Computed values

NH-terminated TiN(111) (1 ML of NH on the sites of the next N layer), surface N atom (bonded to 3 Ti, and to Ga of the adsorbate; level with the adsorbate-free surface's top heavy atom) beside the adsorbed product of the step N-H* + GaMe3 → N-GaMe2* + CH4, at a coverage of 1.08/nm² by r2SCAN ΔSCF on r2SCAN+rVV10 geometries (remark: its lab check passed, but had no case like this; an idealized termination; the product may have lower forms) → binding energy of the N 1s photoemission line (zero at the Fermi level, calibrated using one measured line) 396.08 eV, N 1s CLS relative to the substrate component -1.14 eV, initial-state contribution to the N 1s core-level shift relative to the substrate peak -1.17 eV, final-state contribution to the N 1s core-level shift relative to the substrate peak 0.03 eV
bare Ge(100), with buckled dimers (p(2×2)), surface Ge atom (bonded to 3 Ge, and to W of the adsorbate; 0.2 Å below the adsorbate-free surface's top heavy atom) beside reacted W(CO)6 (split into C5O5W (on Ge) and CO (on Ge)), coverage 0.78 per nm² by r2SCAN ΔSCF on r2SCAN+rVV10 geometries (remark: its lab check passed, but had no case like this; a 3p hole stands in for the 3d one; other products may be lower) → E$_B$(Ge 3d5/2) (adsorbate-free surface E$_{vac}$ = 0, calibrated to one experimental line) 33.78 eV, Ge 3d5/2 CLS relative to the substrate component -0.02 eV, initial-state contribution to the Ge 3d5/2 core-level shift relative to the substrate peak -0.06 eV, final-state contribution to the Ge 3d5/2 core-level shift relative to the substrate peak 0.04 eV
Si-I, Cr at an interstitial site complexed with a substitutional Zn atom, most stable geometry for each charge state by HSE06 → (+1/0) charge transition level above the VBM at -1.5% hydrostatic volume change 0.415 eV, (+1/0) charge transition level above the VBM at +1.5% hydrostatic volume change 0.415 eV, defect level (+1/0) above E$_v$ with -2% biaxial strain in the (001) plane, in the energetically preferred orientation 0.242 eV, defect level (+1/0) above E$_v$ with +2% biaxial strain in the (001) plane, in the energetically preferred orientation 0.179 eV, ε(+1/0) − E$_{VBM}$ for the lowest-energy orientation under [110] uniaxial stress at -1% strain 0.325 eV, ε(+1/0) − E$_{VBM}$ for the lowest-energy orientation under [110] uniaxial stress at +1% strain 0.380 eV
reaction 50/3 CuAl2(s) + [Cu(Me-amd)]2(g) → 8/3 Al4C3(s) + 56/3 CuAl(s) + 4 AlN(s) + 9 H2(g), Me-amd: N,N'-dimethylacetamidinate by RPBE//rev-vdW-DF2 (remark: this method missed its lab check, putting depositions too far uphill) → reaction Gibbs energy at 200 °C with all gaseous species at partial pressures of 1 bar -14.93 eV, reaction Gibbs energy at 300 °C with all gaseous species at partial pressures of 1 bar -15.54 eV, reaction Gibbs energy at 400 °C with all gaseous species at partial pressures of 1 bar -16.17 eV
α-quartz SiO2 [P3221], C on Si's site next to Ge on Si's site, in its lowest form at each charge by HSE06 (remark: not checked against measurements) → lowest principal elastic dipole moment at charge 0 (positive sign: defect expands the lattice) -9.8 eV, intermediate eigenvalue of the elastic dipole tensor in charge state 0 (positive for lattice expansion) -7.3 eV, P$_1$ in the 0 charge state (elastic dipole principal values ordered P$_1$ ≥ P$_2$ ≥ P$_3$, positive for dilatation of the crystal) -3.1 eV
indium zinc oxide (amorphous, 2 In per 1 Zn), In atom (bonded to 4 O and 1 H; to 5 O without the defect; 1.92 Å from the defect) at an O vacancy holding one H (charge -1; as H on metal; the missing O was bonded to 2 In and 2 Zn; nearest metals Zn at 1.8 Å, In at 1.8 Å, Zn at 2.3 Å, In at 2.3 Å and Zn at 3.3 Å) by LAK on r2SCAN geometries (remark: such values missed their lab check, which had only other elements; a learned potential made the glass; the structure isn't a minimum in HSE06; it may ionize in a larger cell; metals trap two of the electrons, and in HSE06 such forms are almost never as stable as charge +1) → C_Q(¹¹⁵In) 260 MHz
Rh(C$_2$H$_4$)$_2$(C5H7O2) on Al-precovered Rh(211) (5.6 Al per nm²), 1.78 nm² cell, acac: acetylacetonate by RPBE//rev-vdW-DF2 (remark: the same calculation in rev-vdW-DF2 missed its lab check on clean surfaces; it may split as it lands) → adsorbate binding energy (negative = attractive) -0.65 eV
monoclinic HfO2 [P21/c], Sc on Hf's site next to Ta on Hf's site, charge -1, spin 1/2, about C1 symmetry, nucleus: Hf with 7 O at 2.05 to 2.25 Å, 3.44 Å from the atom with the most spin by PBEsol on HSE06 geometries (remark: hardly checked against measurements for such a metal; the isotropic part lacks core polarization) → A$_{iso}$(¹⁷⁷Hf) 19.4 MHz, axial part (A∥ − A$_{iso}$)/2 of the ¹⁷⁷Hf hyperfine tensor 0.57 MHz
CaMgSi$_2$O$_6$ glass, reaction Si-O + HF → Si-F + H-O of one molecule with one Si-O bond, at one 1.62 Å bond of the attacked SiO4 unit, selected for low transition-state energy, the leaving O bound to 1 Si and 2 Mg at 110° and 120° from the bond by r2SCAN+rVV10 (remark: this method missed its lab check on reaction energies; a learned potential made the glass; other bonds change too; the search is unsure in glasses with a metal; the attacked bond doesn't fully break) → Gibbs free energy of reaction at 25 °C with each gas at 1 bar -0.26 eV, Gibbs free energy of reaction at 400 °C with each gas at 1 bar 0.32 eV, Gibbs free energy of reaction at 900 °C with each gas at 1 bar 1.08 eV
clean amorphous InGaZnO$_4$ surface, etch step *In + *OH + HBr(g) → *In-Br + H2O(g) (HBr turning OH into H2O, with its Br going to In; once the site has reacted with 1 HBr), surface unit cell of 1.16 nm² by rev-vdW-DF2//r2SCAN+rVV10 (remark: not checked against measurements; a higher saddle may lie on the way; one patch of a glass that a learned potential made; other bonds change too; the path doesn't form the gaseous product; the reference surface relaxed to a lower form) → overall barrier including desorption (largest rise from any state to a later one) 1.18 eV
GaAs(110), with one OH on each top Ga and one H on each top As, band of the Mo-Cl stretch of Cl bonded to Mo (mixed with the skeletal bend at Mo bonded to Cl and three O; one mode per cell) at the reacting site after the step O-H* + MoO2Cl2 → O-MoO2Cl* + HCl, 1.4 nm² cell by PBEsol (remark: the product may have lower forms) → ω$_{harm}$ 444 cm^-1
amorphous In-Ga oxide (In:Ga = 2:1), Ga atom (bonded to 4 O; 3.61 Å from the defect) (the lower in shift of 2 such) at an O vacancy holding two H (charge +2; as one H on metal and a hydroxyl; the missing O was bonded to 4 In; nearest metals In at 2.1 Å, In at 2.2 Å, In at 2.5 Å, In at 2.6 Å and Ga at 3.6 Å) by r2SCAN (remark: not checked against measurements; a learned potential made the glass; without the cell's charged background, about 0.2 eV higher per unit of positive charge; with the core hole its sign may differ) → initial-state Ga 1s core-level binding energy shift relative to the Ga average in the defect-free film 0.24 eV, defect-induced initial-state shift in the Ga 1s binding energy of the same atom 0.21 eV
corundum (Al$_2$O$_3$), H-for-O substitution, charge state -2, 1 unpaired electron, off-site H resembling a vacancy-interstitial pair, free-carrier scattering neglected, directionally averaged by PBEsol (partly with r2SCAN force constants) + T-matrix and Boltzmann transport (remark: the same calculation in r2SCAN missed its lab check on dopants that give free carriers; the defect's scattering is probably a little low; leaves out scattering by the defect's spin or reorientation) → critical defect concentration for a 10% drop in κ$_L$ at room temperature 1.4e+19 per cm³, critical defect concentration for a 50% drop in κ$_L$ at room temperature 2e+20 per cm³
a-InGaZnO (In:Ga:Zn = 1:3:6), Ga atom (with a share of the trapped electrons; neighbours O at 1.89, 1.90 and 2.04 Å; nearest metal Zn at 2.61 Å; 1.52 Å from the defect) at an O vacancy (charge 0; the missing O was bonded to 2 Ga and 2 Zn; nearest metals Ga at 1.5 Å, Zn at 1.6 Å, Zn at 2.3 Å, Ga at 2.7 Å and Ga at 3.5 Å) by r2SCAN (remark: such values missed their lab check; a learned potential made the glass) → ⁷¹Ga quadrupolar coupling constant C_Q 23.0 MHz, EFG tensor asymmetry 0.65
zinc-blende-type AlN alloyed with Ga and Y at cation fractions of 4.17% and 4.17%, respectively, zero stress, one Al$_{44}$Ga$_2$Y$_2$N$_{48}$ special quasirandom structure (SQS) by r2SCAN+rVV10 → volume/cation 21.40 Å3
clean Cu(111), reaction SiHMe3 → SiMe3* + H* (dissociative adsorption), surface cell area 0.88 nm² by r2SCAN+rVV10 → zero-point correction to E$_a$ from the adsorbed state -0.05 eV, zero-point energy correction to the transition-state energy relative to the separated reactants -0.07 eV, zero-point energy correction to the adsorption energy before reaction -0.01 eV, zero-point vibrational energy (ZPVE) correction to the reaction energy of the product relative to the separated reactants -0.04 eV
4H-SiC [P63mc], B on Si's site next to S on C's site, in its lowest form at each charge by DD-r2SCAN (remark: not checked against measurements) → relaxation volume (charge state +1, electron reservoir at the VBM) 2.4 Å3, Ω$_{rel}$ for q = +1 with E$_F$ at the conduction-band minimum 2.9 Å3, ∂E^f/∂ε$_{biax}$, (001) plane, tensile ε > 0, q = +1, E$_F$ = VBM -109 meV/%, lowest slope of formation energy vs. tensile strain among defect orientations, uniaxial stress along [100], charge +1, Fermi level at the valence band maximum -54 meV/%, maximum strain derivative of the defect formation energy over orientations, uniaxial tension along [100], charge state +1, Fermi level at the VBM -23 meV/%
a-InGaZnO (In:Ga:Zn = 1:4:1), O atom (bonded to 3 Ga at 1.84 to 1.87 Å), defect-free, melt-quenched sample 3 by LAK on r2SCAN geometries (remark: such values missed their lab check; a learned potential made the glass) → ¹⁷O QCC (C_Q) 5.74 MHz
aqueous conversion of [WOCl2(OH)2(H2O)]⁻ (distorted octahedral, doublet) to [WOCl2(OH)2]⁻ (trigonal bipyramidal, doublet), H₂O(l) used to balance the equation by LC-ωPBE-D3(BJ)/SMD//B3LYP-D4 with no outer waters (remark: not checked against measurements) → standard ΔG at 25 °C 1.6 kJ/mol
beta-Ga2O3 [C2/m], Mg on Ga's site next to Si on Ga's site, in its lowest form at each charge by HSE06 (remark: the supercell may bias an open shell's anisotropy; not checked against measurements) → ∂E^f/∂ε$_{biax}$, (001) plane, tensile ε > 0, q = +1, E$_F$ = VBM 1 meV/%, strain derivative of the defect formation energy under uniaxial tension along [100], charge state +1, Fermi level at the VBM -8 meV/%
InAlP2 [P-4m2], Ir on In's site, with the pure elements as reservoirs by HSE06 (remark: a hybrid suits this metal reservoir poorly; not checked against measurements) → formation energy with the Fermi level at midgap 1.78 eV, energetically most favorable charge state, Fermi level halfway between VBM and CBM 0.00 e, formation energy (charge +2, Fermi level at VBM) 0.90 eV, formation energy (charge +1, Fermi level at VBM) 1.08 eV, formation energy (charge 0, Fermi level at VBM) 1.78 eV, formation energy (charge -1, Fermi level at VBM) 3.12 eV
zircon-type HfSiO$_4$, P-for-Si substitution complexed with a B-for-Si substitution, charge 0, atom: B with 4 O at 1.50 to 1.51 Å, part of the defect by r2SCAN ΔSCF (remark: such values missed their lab check, which had only other elements) → B 1s BE shift referenced to the boron-on-silicon defect with charge -1 0.29 eV, B 1s initial-state CLS vs. B_Si (q = -1) 0.29 eV, final-state contribution to the B 1s core-level shift relative to B on the Si site in charge state -1 0.00 eV
bare Mo(110), C atom (bonded to O and 2 C, and to Mo of the surface; C-O 1.40 Å, C-C 1.46 to 1.51 Å, C-surface Mo 2.22 Å; one of 2 alike) of intact adsorbed Ru(acac)3, coverage 0.65 per nm² by r2SCAN ΔSCF on r2SCAN+rVV10 geometries (remark: its lab check passed, but had no case like this; partly dissociated, with a bond stretched by over 18%; at best metastable, as a reacted form is lower) → binding energy of the C 1s photoemission line (zero at the Fermi level, calibrated using one measured line) 285.21 eV
gaseous ZnMe(OiPr), name: isopropoxo(methyl)zinc by binary-encounter-Bethe (BEB) theory on Hartree-Fock orbitals with an ωB97M-V threshold (remark: not checked against measurements) → total EI cross section (10 eV) 0.0821 Å²